First-principles data

crystal  space group  method  ΔHf [eV atom⁻¹]
Bi2 K2 O12 Ta2 W1  Aea2, No. 41  r²SCAN  -2.4
B3 Li2 Rh6  P-6m2, No. 187  r²SCAN  -0.3
Nb1 Zn3 Zr4  Im-3m, No. 229  r²SCAN  -0.2
Ba1 S2 Te1 Zr1  P4/nmm, No. 129  r2SCAN+rVV10  -1.8
Al2 Ge1 Ir2  P-3m1, No. 164  r²SCAN  -0.6
Ge2 N2 O1  Cmc21, No. 36  r2SCAN+rVV10  -0.7
LiHg2AsI2  I-42d  r2SCAN+rVV10  -0.6
B4 Cl2 Hf1 Zr2  P-3m1, No. 164  optB86b-vdW  -1.3
Li2 N2 Ti1  P-3m1, No. 164  optB86b-vdW  -1.2
GaIBr4Cl4  P1  rev-vdW-DF2  -0.5
Bi2 Cl3 Na1 O2  I4/mmm, No. 139  r²SCAN  -1.6
Cs1 Ho1 S2  P63/mmc, No. 194  r2SCAN+rVV10  -2.2
Cu1 Li1 Mo1 O4  I-4, No. 82  r2SCAN+D4  -1.8
CeCl2F6  Imm2  r2SCAN+rVV10  -2.3
Ba2MgSi  P4/nmm  GGA-PBE  -0.3
TaGa3  I4/mmm  GGA-PBE  -0.2
ordered CuGaSe1.5S0.5  C2, No. 5  r2SCAN+rVV10  -0.6
CaHF  P-62m  r²SCAN  -2.4
SrIrPb3  I4mm  r²SCAN  -0.3
NaAu3Ga5  C2  r²SCAN  -0.2
monoclinic Ba2MgSi2O7  -  r²SCAN  -3.2
Cl1 I2 Rh1  Cmc21, No. 36  r2SCAN+rVV10  -0.5
K2 Na1 O4 V1  P21/m, No. 11  r²SCAN  -2.4
Ag1 Nb3 S6  P-62m, No. 189  vdW-DF3-opt2  -1.0
B2 Rh2 Sc1  P31, No. 144  r²SCAN  -0.7
In1 Tc1 Zr2  P4/mmm, No. 123  r²SCAN  -0.5
LiGe  P4/mmm  GGA-PBEsol  -0.3
Al3 Cu1 Pd2  P-3m1, No. 164  r²SCAN  -0.7
Zn4SbPI2  R3m  r2SCAN+rVV10  -0.1
anti-ReO3-type Na3N  -  B3LYP  0.2
Nb3CuB4  Pmmm  r²SCAN  -0.7
Mn1 Pt2 Zn1  I4/mmm, No. 139  GGA-PBE  -0.5